Simulation summary

crystal & case & theory & remark & intensity-weighted band centre (harmonic) [cm⁻¹] \\
\hline
SiO2(101) (α-cristobalite, 4.9 single silanols/nm²) & band of the rock of CH3 bonded to C (the highest in wavenumber of 3 such; 4 modes per cell) at the reacting site after the step O-H* + Mo(NtBu)2(NMe2)2 → O-Mo(NtBu)2(NMe2)* + HNMe2, 1.6 nm² cell & rev-vdW-DF2 & such values missed their lab check in r2SCAN+rVV10; the product may have lower forms & 1009 \\